Simulation summary

[r2SCAN+rVV10] Bi4Ge3O12(110)/Sr2GeSe4(100) interface: ideal work of separation = 0.77 J/m²
[HSE06 + SOC] SnAs4Te7 in P-3m1, holes: S (900 K, doping 1e+18 cm⁻³) = 4 μV/K
[r²SCAN] Nb2Mn3Ru in C2: ⟨V_Bader⟩(Nb) = 15.7 Å^3, ⟨V_Bader⟩(Mn) = 12.9 Å^3, ⟨V_Bader⟩(Ru) = 18.9 Å^3
[r²SCAN] Al0.9Nb0.1O1.6/4H-SiC (remark: a learned potential made the glass): insulator mass density ρ = 3.175 g/cm^3, high-frequency dielectric constant of the insulator = 2.882